Computed values

When the reaction Cl* + H* → HCl(g) (recombinative desorption) at an adatom and the nearest rest atom (Si-Cl and Si-H) on otherwise clean 2×2 adatom reconstruction of Si(111) (1.54 nm² cell) is calculated with RPBE//r²SCAN+rVV10 (remark: not checked against measurements), the overall reaction energy, products separated is 2.23 eV, the ΔE(ads. products), pre-desorption reaction energy is 2.11 eV and the energy required to desorb the gaseous product is 0.12 eV.

We ran r²SCAN ΔSCF on r²SCAN+rVV10 geometries on a surface Si atom (bonded to 4 O; 1.5 Å below the surface's top heavy atom; one of 4 alike) of α-cristobalite SiO2(101) with 4.9 Si-H per nm² (remark: its lab check passed, but had no case like this) and found that its Si 2p3/2 core-electron binding energy (CEBE) relative to vacuum after calibration to a single measured line is 108.37 eV.

We ran PBEsol ΔSCF on r²SCAN+rVV10 geometries on a Si atom (bonded to 2 N and 2 C) of intact adsorbed SiMe2(NMe2)2 on bare, unpassivated amorphous InGaZnO$_{4}$ (coverage 0.86 per nm²) (remark: its lab check passed, but had no case like this; one small patch, and a learned potential made the glass) and found that its binding energy E$_{b}$ of the silicon 2p3/2 level with respect to the vacuum level of the surface without adsorbates (calibrated to one measured line) is 107.76 eV.

We ran r2SCAN on oxygen-site tellurium in m-hafnia (on the O site with 3 Hf neighbours at a mean 2.08 Å, net spin 1 μB at charge +1 and 0 μB at charge 0) (remark: it has rearranged away from the named sites; one charge is never the lowest (negative U); such values missed their lab check) and found that its relaxation energy in charge state +1, from the equilibrium geometry of charge state 0 is 0.90 eV, its Huang–Rhys factor for lattice relaxation after the charge-state change 0 → +1, evaluated in charge state +1 is 32, its effective phonon energy ħΩ in charge state +1, along the +1/0 configuration coordinate is 21 meV, its relaxation energy in charge state 0, from the equilibrium geometry of charge state +1 is 1.03 eV, its Huang–Rhys factor for lattice relaxation after the charge-state change +1 → 0, evaluated in charge state 0 is 36 and its effective phonon energy ħΩ in charge state 0, along the +1/0 configuration coordinate is 23 meV.